Formula & System & Method & Remark & Lowest single-hop migration barrier of Cl, charge +1 [eV] \\
\hline
Cl on O's site in amorphous In-Zn oxide (In:Zn = 5:1) & mean over sites & HSE06 & a learned potential made the glass; not checked against measurements; a lower hop is often missed; one hop doesn't show how mobile it is & 1.97 \\